DFT results

rev-vdW-DF2 predicts that SiH2Cl2* dissociation into SiHCl2* and H* on Si-terminated TaSi2(10-12) with 7.9 preadsorbed Br atoms per nm² (1.53 nm² cell) (remark: this method missed its lab check on clean surfaces' barriers; the surface itself rearranges; the layer rearranges into a higher form than its reference, and a lower one may exist; the layer has a lower arrangement that the search missed; may include a further rebuilding of the surface; the barrier may be far too high, as the top wasn't joined to the reactant; no saddle, as the path falls straight to the products) has an energy at the proposed path's maximum minus that of the non-interacting adsorbed products of 1.01 eV.

optB88-vdW//rev-vdW-DF2 predicts that SiH4* → SiH3* + H* on Ru(10-15) precovered with 5.9 Si/nm² (1.35 nm² cell) (remark: the same calculation in rev-vdW-DF2 missed its lab check on clean surfaces' barriers; no saddle was found on the path) has an energy at the proposed path's maximum minus that of the non-interacting adsorbed products of 0.98 eV and a highest energy on the proposed pathway, relative to the vapor-phase reactant of -1.74 eV.